Calculated properties

gas-phase ion-pair dissociation e⁻ + WO2I → WOI⁺ + O⁻ + e⁻; B2GP-PLYP-D3(BJ)//ωB97X-D3(BJ) (remark: not checked against measurements); thermodynamic threshold (T = 0 K) 13.98 eV